According to r²SCAN-D4/SMD//B3LYP-D4, the aqueous-phase hydrolysis of the Si-Ge linkage by water in the SiH₂(OH)-Ge(GeH₃)₃ cluster representing SiGe (direct pathway with no adduct intermediate, in pure water, 3 extra water molecules treated explicitly) (remark: this method missed its lab check) has a ΔG of the reactant complex vs. separated reactants (25 °C) of 14.1 kJ mol⁻¹, a Gibbs free energy of the first transition state (Si–O formation, Si–Ge cleavage and H transfer) relative to the separated reactants at 25 °C of 59.0 kJ mol⁻¹, a Gibbs free energy change from the separated reactants to the bond-cleaved intermediate bearing a new group on the central atom at 25 °C of 36.1 kJ mol⁻¹, a ΔG(separated reactants → TS2) at 25 °C (H transfer) of 34.4 kJ mol⁻¹ and a ΔG of the product complex vs. separated reactants (25 °C) of -58.5 kJ mol⁻¹. At the r²SCAN-D4/SMD//B3LYP-D4 level, the aqueous oxidation of the Ge-Ge bond of GeF3-GeH3 (a cluster model of germanium) by HO2⁻ (3 further explicit waters, etchant at 1 mol/L, multistep oxidation) (remark: this method missed its lab check) shows a ΔG of the reactant complex vs. separated reactants (25 °C) of 28.9 kJ mol⁻¹, a Gibbs free energy of the first intermediate (adduct) relative to the separated reactants at 25 °C of -51.8 kJ mol⁻¹, a Gibbs free energy change from the separated reactants to the second intermediate, an adduct, at 25 °C of -34.3 kJ mol⁻¹, a ΔG of TS3 vs. separated reactants (Ge-O bond breaking, 2 H transfers, 25 °C) of -16.2 kJ mol⁻¹, a relative Gibbs energy of intermediate 3 (adduct, 25 °C, separated reactants = 0) of -60.6 kJ mol⁻¹ and a free energy ΔG of the fourth reaction intermediate referenced to infinitely separated reactants (adduct, 25 °C) of -0.7 kJ mol⁻¹. According to ωB97M-V/SMD//B3LYP-D4, the cleavage of the Si-N bond in Si(OH)₃-NHSiH₃ (a Si3N4 model cluster) by aqueous F⁻ (no further explicit waters, etchant at 1 mol/L, associative path) (remark: this method missed its lab check; with so few waters the separated reactants lie too high, so the etchant seems too reactive) has a ΔG of the reactant complex vs. separated reactants (25 °C) of -35.8 kJ mol⁻¹, a Gibbs free energy of the first transition state (Si-F bond formation) relative to the separated reactants at 25 °C of -18.0 kJ mol⁻¹, a Gibbs free energy of the intermediate (adduct) relative to the separated reactants at 25 °C of -48.9 kJ mol⁻¹, a G_rel of transition state 2 (H transfer and Si–N bond rupture, 25 °C, zero at the isolated reactants) of 30.9 kJ mol⁻¹ and a ΔG of the product complex vs. separated reactants (25 °C) of -52.3 kJ mol⁻¹. At the ωB97M-V/C-PCM//B3LYP-D4 level, the breaking of the Si-Ge bond in a cluster model of SiGe, SiH(GeH₃)₂-GeH₃, on reaction with OH⁻ in the aqueous phase (plus 3 explicit H2O, etchant conc. 1 M, proceeding associatively) (remark: this method missed its lab check) shows a ΔG of the reactant complex vs. separated reactants (25 °C) of 43.5 kJ mol⁻¹, a Gibbs free energy of the first transition state (Si-O bond formation) relative to the separated reactants at 25 °C of 42.8 kJ mol⁻¹, a Gibbs free energy of the first intermediate (adduct) relative to the separated reactants at 25 °C of 17.0 kJ mol⁻¹, a Gibbs free energy of the second intermediate (bond cleaved, new group on the central atom) relative to the separated reactants at 25 °C of 16.4 kJ mol⁻¹, a relative Gibbs energy of the third transition state (hydrogen transfer, 25 °C, separated reactants = 0) of 20.1 kJ mol⁻¹ and a ΔG of the product complex vs. separated reactants (25 °C) of -44.9 kJ mol⁻¹. At the PBE0-D3(BJ)/SMD//B3LYP-D4 level, the aqueous oxidation of the Si-Si bond of SiH2-Si on an edge of a ten-atom cage cut from silicon and capped with H, as on a (100) face (a cluster model of silicon) by HO2⁻ (3 further explicit waters, etchant at 1 mol/L, multistep oxidation) (remark: this method missed its lab check) shows a ΔG of the reactant complex vs. separated reactants (25 °C) of 37.6 kJ mol⁻¹, a Gibbs free energy of the first transition state (Si-O bond formation) relative to the separated reactants at 25 °C of 35.6 kJ mol⁻¹, a Gibbs free energy of the intermediate (adduct) relative to the separated reactants at 25 °C of 17.7 kJ mol⁻¹, a G_rel of TS2 (Si–O formation, Si–Si and O–O scission, 25 °C, zero at isolated reactants) of 40.7 kJ mol⁻¹ and a ΔG of the product complex vs. separated reactants (25 °C) of -438.5 kJ mol⁻¹. At the LC-ωPBE-D3(BJ)/SMD//B3LYP-D4 level, the aqueous cleavage of the Ti-N bond of Ti(OOH)(OH)2-NHTi(OH)3 (a cluster model of titanium nitride in peroxide) by HF (microsolvated by 3 extra waters, 1 mol/L etchant, metal binds the entering ligand first) (remark: this method missed its lab check; includes the metal's uptake of water; the metal may hold too few waters; forms with a further bridge, which can be much lower, were left out) shows a ΔG of the reactant complex vs. separated reactants (25 °C) of 13.5 kJ mol⁻¹, a Gibbs free energy of the first transition state (Ti-F bond formation and H transfer) relative to the separated reactants at 25 °C of 15.0 kJ mol⁻¹, an intermediate free energy referenced to the free reactants (bond not yet broken, entering group other than water bonded to the metal, 25 °C) of -37.2 kJ mol⁻¹, a G(TS2) − G(separated reactants) for the Ti–N bond-breaking step at 25 °C of 1.5 kJ mol⁻¹ and a ΔG of the product complex vs. separated reactants (25 °C) of -72.3 kJ mol⁻¹. At the ωB97M-V/SMD//B3LYP-D4 level, the cleavage of the B–F bond of [B(OH)F₂-F]⁻ by OH⁻ in water (microsolvated by 3 additional H2O, c(etchant) = 1 mol/L, dissociative path) (remark: this method missed its lab check; continuum solvation is poor at so high a charge) shows a ΔG of the reactant complex vs. separated reactants (25 °C) of 32.1 kJ mol⁻¹, a Gibbs energy of the first transition state relative to the separated reactants (B-F breaks, 25 °C) of 80.6 kJ/mol, a free energy of the bond-cleaved intermediate (no replacement group bound) with respect to the isolated reactants at 25 °C of 64.5 kJ mol⁻¹, a free energy of the second transition state (formation of the B–O bond) relative to the isolated reactants at 25 °C of 83.4 kJ mol⁻¹ and a ΔG of the product complex vs. separated reactants (25 °C) of -7.9 kJ mol⁻¹. At the ωB97M-V/SMD//B3LYP-D4 level, the aqueous oxidation of the Ge-H bond of GeH(GeH3)2-H (a cluster model of germanium) by H2O2 with F⁻ (one-step oxidation mechanism, with 3 additional explicit waters, etchant as a preformed complex at 1 M) (remark: this method missed its lab check) shows a ΔG of the reactant complex vs. separated reactants (25 °C) of 20.6 kJ mol⁻¹ and a ΔG of the product complex vs. separated reactants (25 °C) of -333.3 kJ mol⁻¹.